DFT results

- Al3Co2Mo (space group P4/mmm, No. 123): SevenNet-l3i5 (machine-learned potential) formation enthalpy -0.45 eV/atom
- BaLa2O2 (space group I4/mmm, No. 139): PBEsol formation enthalpy -2.27 eV/atom